Computed values

Task: estimate the ωB97M-V/SMD//B3LYP-D4 with no outer waters result for the aqueous equilibrium [MoO3(OH)]⁻ + HF ⇌ [MoO3F(H2O)]⁻ (remark: not checked against measurements, and ωB97M-V/SMD's mean absolute error on binding constants is 8.1 log units).
Answer: log10 of the equilibrium constant at 25 °C 3.0 and standard Gibbs energy of reaction at 25 °C -17.2 kJ/mol